Calculated properties

Q: What does DFT-r2SCAN give for a (2 1 0)-oriented TaNiSi surface [Pnma] (ISPIN = 1)?
A: The surface energy γ is 2.40 J/m^2.

Q: What does DFT-r2SCAN give for the (10-16) surface of Zr2TiN [P63/mmc]?
A: The surface energy γ is 1.78 J/m^2.

Q: What does DFT-r2SCAN give for a (2 0 -1)-oriented Hf<sub>3</sub>CuGa<sub>3</sub> surface [C2/m]?
A: The surface energy γ is 1.66 J/m^2.

Q: What does r2SCAN+U give for a (3 1 -1)-oriented Mn<sub>2</sub>Ge<sub>3</sub>O<sub>8</sub> surface [C2/m]?
A: The surface energy γ is 0.93 J/m^2.

Q: What does DFT-r2SCAN give for the (010) surface of CsYCdTe3 [Cmcm]?
A: The surface energy γ is 0.19 J/m^2.

Q: What does DFT-r2SCAN give for a (1 3 0)-oriented BaTbAgTe<sub>3</sub> surface [Cmcm]?
A: The surface energy γ is 0.38 J/m^2.

Q: What does DFT-r2SCAN give for a (11-20)-oriented Co<sub>2</sub>Al surface [P-3m1]?
A: The surface energy γ is 2.26 J/m^2.

Q: What does r2SCAN+rVV10 give for the (10-10) surface of Hf5AgSn3 [P63/mcm]?
A: The surface energy γ is 1.60 J/m^2.

Task: estimate the DFT-r2SCAN result for a (20-21)-oriented GdCo<sub>3</sub>Ga<sub>2</sub> surface [P6/mmm].
Answer: surface energy γ 1.59 J/m^2

Task: estimate the r2SCAN+rVV10 result for a (2 1 0)-oriented CNSOF<sub>5</sub> surface [Pnma].
Answer: surface energy γ 0.12 J/m^2

Task: estimate the DFT-r2SCAN result for the (2 0 -1) facet of thortveitite (Sc<sub>2</sub>Si<sub>2</sub>O<sub>7</sub>).
Answer: surface energy γ 1.23 J/m^2

Task: estimate the DFT-r2SCAN result for a (1 1 6)-oriented GaBP<sub>2</sub> surface [I-42d].
Answer: surface energy γ 1.29 J/m^2